the dissociation of adsorbed Al(C$_{2}$H$_{5}$)$_{3}$ into adsorbed Al(C$_{2}$H$_{5}$)$_{2}$ and C$_{2}$H$_{5}$ on the Al/Ni-terminated NiAl(110) surface bearing 0.6 N,N'-diisopropylacetamidinate (iPr-amd) per nm² (1.64 nm² cell, iPr-amd: N,N'-diisopropylacetamidinate) was studied in rev-vdW-DF2, where its Al-C bond length in the transition state (breaking bond) equals 2.74 Å, its transition-state imaginary-mode wavenumber with immobile slab atoms, sign dropped equals 73 cm^-1, its total net Bader charge of the adsorbed species in the TS geometry equals 0.06 e and its ZPE(TS) − ZPE(reactant state) equals -0.01 eV. the reaction Al(CH3CH(CH2)CH3)3* → Al(CH3CH(CH2)CH3)2* + CH3CH(CH2)CH3* on Al-terminated RuAl(100) precovered with 1.9 tmm per nm² (1.61 nm² cell, tmm: trimethylenemethane) was studied in rev-vdW-DF2, where its Al-C bond length in the transition state (breaking bond) equals 2.33 Å, its transition-state imaginary-mode wavenumber with immobile slab atoms, sign dropped equals 527 cm^-1, its total net Bader charge of the adsorbed species in the TS geometry equals -0.55 e and its ZPE(TS) − ZPE(reactant state) equals -0.02 eV. Al(CH$_{3}$)$_{2}$(ads) → Al(CH$_{3}$)(ads) + CH$_{3}$(ads) on Rh(100) was studied in rev-vdW-DF2 (remark: the saddle is mainly another motion than the bond's breaking), where its Al-C bond length in the transition state (breaking bond) equals 2.38 Å, its transition-state imaginary-mode wavenumber with immobile slab atoms, sign dropped equals 60 cm^-1, its total net Bader charge of the adsorbed species in the TS geometry equals 1.03 e and its ZPE(TS) − ZPE(reactant state) equals 0.01 eV. the reaction Al(C2H5)2(Cp)* → Al(C2H5)2* + (Cp)* on Al/Cu-terminated η2-CuAl(001) (axes b < c < a) was studied in rev-vdW-DF2, where its Al-C bond length in the transition state (breaking bond) equals 2.62 Å, its transition-state imaginary-mode wavenumber with immobile slab atoms, sign dropped equals 60 cm^-1, its total net Bader charge of the adsorbed species in the TS geometry equals -1.07 e and its ZPE(TS) − ZPE(reactant state) equals -0.01 eV. Within rev-vdW-DF2, the reaction Al(Me-amd)(CH3)* → Al(Me-amd)* + CH3* on Al/Cu-terminated θ-CuAl2(101) (Me-amd: N,N'-dimethylacetamidinate) is found to have an Al-C bond length in the transition state (breaking bond) of 2.55 Å, a transition-state imaginary-mode wavenumber with immobile slab atoms, sign dropped of 96 cm^-1, a total net Bader charge of the adsorbed species in the TS geometry of 0.35 e and a ZPE(TS) − ZPE(reactant state) of -0.03 eV.